NaCl-type HfC | MS2 | density of states within about 0.2 eV of the Fermi level: 0.132 states/eV per atom
WTiN in R3m | DFT-PBEsol | formation energy: -0.8 eV per atom
NbMo in Pm-3m | DFT-PBEsol (remark: without LO-TO splitting) | highest zone-center phonon frequency: 258 cm⁻¹
2H-SnS2 in P-3m1, +0.75% biaxial strain in the (0001) plane | PBE+D3(BJ) (remark: doubtful) | hole mass (harmonic mean over directions): 0.563 m_e